[r²SCAN] amorphous InGaZnO4 (cooled at 270 K/ps), O atom (bonded to 1 In and 2 Ga; 3.98 Å from the defect) at interstitial H (charge -1; as a hydroxyl; nearest metals Ga at 2.5 Å, Ga at 2.6 Å, Zn at 2.6 Å, In at 2.7 Å and Ga at 2.8 Å) (remark: such values missed their lab check; a learned potential made the glass; it may ionize in a larger cell; metals trap two of the electrons, and in HSE06 such forms are almost never as stable as charge +1; includes a lasting rearrangement of the glass; the sign means little, as η is near 1): quadrupole coupling C_Q of ¹⁷O = -5.00 MHz, field-gradient asymmetry η = 1